Computed values

Task: estimate the r2SCAN result for bismuth on the magnesium site in cubic Mg3ZnO4 (space group No. 221) (8.33% Bi-doped).
Answer: lattice parameter along the a axis 4.331 Å, ⟨d⟩ from the doped site to its 6 NNs 2.321 Å and volume change per atom 7.921 %

Q: What does PBEsol give for the orthorhombic PdSn4 (110) surface (space group No. 68) (8.4 Å thick film)?
A: The average distance from each atom to its closest neighbor is 2.695 Å, the slab thickness d between the centres of the outermost atoms is 7.329 Å and the shortest interatomic distance is 2.674 Å.

Task: estimate the PBEsol result for rock salt nickelous oxide.
Answer: lattice parameter along the a axis 4.111 Å
As measured, it has a = 4.17 Å (rock-salt, paramagnetic phase, approximate).

Task: estimate the PBE result for the cubic W4GaS8 (001) surface (space group No. 216) (9.8 Å thick film).
Answer: E_surf 0.39 J/m2